{"compound": "tetragonal Al2TeSe4", "space_group": "I4/m, no. 87", "system": "under 1.5 GPa pressure", "method": "r2SCAN meta-GGA", "remark": "without LO-TO splitting", "highest-frequency Γ mode without LO–TO splitting [cm-1]": 424}
{"compound": "tetragonal RbAgC2", "space_group": "P4/mmm, no. 123", "method": "r2SCAN meta-GGA", "average volume per atom [A^3/atom]": 26.8}
{"compound": "trigonal B6P2AsSb3", "space_group": "P3m1, no. 156", "method": "SevenNet-l3i5 (machine-learned potential)", "bulk modulus [GPa]": 109}
{"compound": "monoclinic Lu4PAsBiSb", "space_group": "P2/m, no. 10", "method": "HSE06 hybrid DFT", "average volume per atom [A^3/atom]": 25.4}
{"compound": "BePbCd2S4", "space_group": "I-42m", "method": "r2SCAN meta-GGA", "calculated energy band gap [eV]": 1.33}
{"compound": "trigonal HfNbVN3", "space_group": "P312, no. 149", "method": "HISS", "net spin moment [Bohr magnetons per atom]": 0.17}
{"compound": "tetragonal SrIn2Se4", "space_group": "I422, no. 97", "method": "r2SCAN+D3(BJ)", "lowest q = 0 optical phonon frequency ν_opt (minus sign if imaginary) [cm-1]": 45.88, "relative permittivity ε_r (electronic contribution, averaged over directions)": 6.165, "mean long-wavelength refractive index": 2.483, "optical birefringence (extraordinary minus ordinary)": 0.357}
{"compound": "tetragonal TaNbN", "space_group": "P4/nmm, no. 129", "method": "r2SCAN meta-GGA", "remark": "without LO-TO splitting", "highest-frequency Γ mode without LO–TO splitting [cm-1]": 568}
{"compound": "trigonal HfZr2O6", "space_group": "P-31m, no. 162", "method": "HSE06 hybrid DFT", "calculated energy band gap [eV]": 4.95}
{"compound": "monoclinic Ag4SiGeS6", "space_group": "Cm, no. 8", "method": "r2SCAN meta-GGA", "largest normal-mode wavenumber at the simulation cell's Brillouin-zone center [cm-1]": 567.9}
{"compound": "Ag2CdSnS4", "space_group": "I-42m", "method": "r2SCAN meta-GGA", "lowest q = 0 optical phonon frequency ν_opt (minus sign if imaginary) [cm-1]": 35.60, "direction-averaged lattice contribution to the thermal conductivity at 300 K [W/(m K)]": 0.948, "κ_ph(300 K) perpendicular to the c axis [W/(m K)]": 1.063, "lattice contribution to the c-axis thermal conductivity at 300 K [W/(m K)]": 0.716, "isotopically pure lattice thermal conductivity κ_pure at 300 K, averaged over x, y and z [W/(m K)]": 0.952}
{"compound": "CoGe", "space_group": "Pnma", "system": "-1% biaxial strain in the (010) plane", "method": "DFT-LDA", "electronic density of states near the Fermi level (within about 0.2 eV) [states/eV per atom]": 0.824}
{"compound": "rhombohedral PbGe8C", "space_group": "R3m, no. 160", "method": "HSE06 hybrid DFT", "average volume per atom [A^3/atom]": 22.3}
{"compound": "rhombohedral Ba2MgB2O6", "space_group": "R-3m, no. 166", "method": "HSE06+BSE", "E_b^exc of the direct-exciton ground state [eV]": 0.646, "real part of the complex refractive index at 589 nm with excitonic effects": 1.898}
{"compound": "L12 TaRh3", "space_group": "Pm-3m, no. 221", "system": "uniaxial strain ε = -1.2% along [001]", "method": "HISS+SOC", "lowest q = 0 optical phonon frequency ν_opt (minus sign if imaginary) [cm-1]": 131.3}
{"compound": "tetragonal Mg2SnSiN4", "space_group": "I-4, no. 82", "method": "mBEEF", "harmonic mean of the directional hole effective masses [m_0]": 1.119}